Simulation summary

According to r2SCAN+rVV10 on rev-vdW-DF2 geometries, an ordered monolayer of the sulfonic acid C6H6O3S (R-SO3H → RSO3* + ½ H2, R = phenyl) on pristine Ag(111) (remark: this kind of calculation missed its lab check) has a packing density with the lowest energy per molecule (out of 3.47, 3.97 and 4.63) of 4.63 molecules/nm².
According to HSE, the Ga_Si–O_C center in 4H-silicon carbide (P63mc, No. 186) (4H polytype, charge 0, spin 1/2, on the hexagonal site of Si and the quasi-cubic site of C, about C1 symmetry) has a net spin on all the C atoms of 0.20 electrons, a net spin on all the Ga atoms of 0.04 electrons, a net spin on all the O atoms of 0.10 electrons and a net spin on all the Si atoms of 0.67 electrons.
At the r2SCAN+rVV10 level, the band of the antisymmetric deformation of CH3 bonded to Ru and Si (the lower in wavenumber of 2 such; 2 modes per cell) at the reacting site before the step SiMe3* → SiMe2* + Me* (earlier: SiMe3(NMe2) dissociates at its bond to NMe2) on bare Ru(0001) surface (1.0 nm² cell) (remark: such values missed their lab check in r2SCAN+rVV10) shows a harmonic wavenumber (intensity-weighted mean) of 1328 cm-1 and a harmonic wavenumber with D in place of H of 952 cm-1.
At the DD-PBE0 on HSE06 geometries level, the Ag_Ga defect in gallium(III) nitride (charge +1, spin 3/2, about C3v symmetry, nucleus: Ga with 4 N at 1.93 to 1.95 Å, 3.24 Å from the atom with the most spin, mean of 6 alike) (remark: the isotropic part lacks core polarization) shows an isotropic ⁶⁹Ga hyperfine coupling a of -23.2 MHz and an axial ⁶⁹Ga hyperfine coupling b (A∥ = a + 2b) of 0.69 MHz.
According to vdW-DF2, adsorbed SiH2I2 on bare Al(111) (coverage 0.91 per nm², intact) has a shortest bond from adsorbate I to surface Al of 2.79 Å.
According to rev-vdW-DF2, the CCCH2O + O → CCCHO + OH reaction with all species adsorbed on Ir(100) (remark: this method missed its lab check) has an activation barrier from the separately adsorbed reactants of 1.21 eV.
At the PBE0-D3(BJ)/SMD//B3LYP-D4 level, acid hydrolysis of the Si–N bond in the silicon nitride cluster model Si(OH)3-NHSiH3 by H3O⁺ in aqueous solution (6 further explicit waters, etchant at 1 mol/L, associative path) (remark: this method missed its lab check) shows a Gibbs energy of the reactant complex relative to the separated reactants (25 °C) of 9.7 kJ/mol, a Gibbs energy of the first transition state relative to the separated reactants (Si-O forms, 25 °C) of 40.8 kJ/mol, a Gibbs energy of the intermediate relative to the separated reactants (adduct, 25 °C) of 19.5 kJ/mol, a Gibbs energy of the second transition state relative to the separated reactants (Si-N breaks and H transfer, 25 °C) of 35.0 kJ/mol and a Gibbs energy of the product complex relative to the separated reactants (25 °C) of -42.0 kJ/mol.
At the PBE0-D3(BJ)//ωB97X-D3(BJ) level, the gas-phase dissociative ionization e⁻ + TiCl(NMe2) → TiCl + NMe2⁺ (rearranged) + 2 e⁻ (remark: not checked against measurements) shows a thermochemical threshold energy at 0 K of 9.36 eV.
At the LAK on r2SCAN geometries level, a Ga atom (bonded to 5 O; 3.94 Å from the defect) at an O vacancy with one H 2.2 Å away (charge -1; as H on metal; the missing O was bonded to 2 In and 1 Ga; the metals nearest to the vacant site are In at 1.4 Å, In at 1.9 Å, Ga at 2.9 Å, Zn at 3.0 Å and Ga at 3.1 Å) in amorphous InGaZnO4 of low density (5.53 g/cm³) (remark: such values missed their lab check; a learned potential made the glass; it may ionize in a larger cell; metals trap two of the electrons, and in HSE06 such forms are almost never as stable as charge +1; the sign means little, as η is near 1) shows a quadrupole coupling C_Q of ⁷¹Ga of -21.1 MHz.
At the r2SCAN ΔSCF on r2SCAN+rVV10 geometries level, a C atom (in C6H16NSi; bonded to H, N and 2 C; C-N 1.51 Å, C-C 1.52 to 1.53 Å) of reacted SiH3(NiPr2) (split into C6H16NSi (on Ga and O) and H (on Ga)) on bare β-Ga2O3(010) (coverage 0.73 per nm²) (remark: not checked against measurements; the surface is metastable, as it has a lower form; other products may be lower) shows a core-level C 1s binding-energy shift (relative to C bonded to H, N and 2 C in gaseous SiH3(NiPr2)) of -0.03 eV, an initial-state part of the C 1s shift (relative to C bonded to H, N and 2 C in gaseous SiH3(NiPr2)) of 1.09 eV and a final-state (screening) part of the C 1s shift (relative to C bonded to H, N and 2 C in gaseous SiH3(NiPr2)) of -1.12 eV.
At the HSE level, Pca2_1 Hf0.5Zr0.5O2:(Gd,Si) with 12.5% Gd and 6.25% Si on the cation sublattice and 3.12% charge-compensating V_O on the O sublattice (stress-free, one quasi-random Hf13Zr13Gd4Si2O62 cell) (remark: not checked against measurements; the polar phase is strongly distorted; a more distorted form of the stress-free polar phase is lower; 4f levels left out) shows a calculated band gap (counting any defect levels) of 5.51 eV.
According to r2SCAN ΔSCF on r2SCAN+rVV10 geometries, an O atom (bonded to C and Hf; O-C 1.40 Å, O-Hf 1.93 Å) of intact adsorbed Hf(OiPr)4 on amorphous Al2O3 bearing 7.2 OH groups per square nanometer (coverage 0.45 per nm²) (remark: not checked against measurements; one small patch, and a learned potential made the glass; the surface is metastable, as it has a lower form) has a core-level O 1s binding-energy shift (relative to O bonded to C and Hf in gaseous Hf(OiPr)4) of -0.50 eV, an initial-state part of the O 1s shift (relative to O bonded to C and Hf in gaseous Hf(OiPr)4) of 0.17 eV and a final-state (screening) part of the O 1s shift (relative to O bonded to C and Hf in gaseous Hf(OiPr)4) of -0.67 eV.
At the PBEsol on HSE06 geometries level, the Al_Si–Al_Si center in sinoite (disilicon dinitride oxide) (charge 0, spin 1, about C1 symmetry, nucleus: Al with 1 O at 1.68 Å and 3 N at 1.79 to 1.89 Å, part of the defect, 1.86 Å from the atom with the most spin) shows a quadrupole coupling eQVzz/h of ²⁷Al of -7.90 MHz and a net spin on the atom (in its Voronoi cell) of -0.001 electrons.
According to optB86b-vdW on r2SCAN geometries, vacancy-mediated migration of Ge in rhodium aluminide (Pm-3m, No. 221) (on Al's site, paired with a vacancy of Al, rich limits set by the pure elements or spontaneous vacancies, ignoring other compounds) (remark: the same calculation in r2SCAN missed its lab check; an upper bound; diffusion in real samples may be far faster) has an activation energy of diffusion with equilibrium vacancies (Rh-rich) of 1.71 eV and an activation energy of diffusion with equilibrium vacancies (Al-rich) of 3.44 eV.
At the r2SCAN ΔSCF on r2SCAN+rVV10 geometries level, a surface O atom (bonded to 2 Hf, and to Ga of the adsorbate; 0.7 Å below the adsorbate-free surface's top heavy atom) beside the adsorbed product of the step O-GaEt2* + H2O → O-GaEt(OH)* + C2H6 (earlier: GaEt3 binds at O-H and loses Et as C2H6) on hydroxylated monoclinic HfO2(-111), with 2.3 terminal OH and 2.3 bridging OH per nm² (coverage 0.76 per nm²) (remark: its lab check passed, but had no case like this; the product may have lower forms) shows a core-level O 1s binding energy (from the vacuum level of the adsorbate-free surface, calibrated to one measured line) of 535.14 eV, a core-level O 1s binding-energy shift (relative to the substrate's own line) of -0.07 eV, an initial-state part of the O 1s shift (relative to the substrate's own line) of -0.38 eV and a final-state (screening) part of the O 1s shift (relative to the substrate's own line) of 0.31 eV.
At the r2SCAN+rVV10 level, a short-circuited SrRuO3/PbTiO3/SrRuO3 (001) capacitor with a tetragonal P4mm film and SrO-terminated electrodes (17 cation planes thick, ending in TiO2, cubic perovskite SrRuO3 strained to fit the film, abrupt single-domain model, with Nb in place of all the outermost cations at its top interface, polarized away from the top interface, reached by spontaneous reversal from the opposite polarity, planes counted from the interface that the polarization points away from) (remark: not checked against measurements) shows a mean cation Bader charge in cation plane 1 of 2.85 e, a mean cation Bader charge in cation plane 2 of 1.43 e, a mean cation Bader charge in cation plane 3 of 2.30 e, a mean cation Bader charge in cation plane 4 of 1.43 e, a mean cation Bader charge in cation plane 5 of 2.29 e and a mean cation Bader charge in cation plane 6 of 1.43 e.